Simulation summary

1. zinc-blende ZnS (F-43m), W_i: r²SCAN with HSE06 band edges (remark: a lower state may be missing) highest stable charge 3 e, lowest stable charge -1 e
2. zirconium(IV) silicate (ZrSiO4) (I41/amd), Mo_i: HSE06 hybrid DFT (remark: a lower state may be missing; this method missed its lab check) highest stable charge 6 e, lowest stable charge -2 e